compound, space group, theory, shear modulus [GPa], Young's modulus [GPa]
Ni2O(SO4), No. 141, r2SCAN+U, 65, 168
FeIr8, No. 139, r²SCAN, 204, 511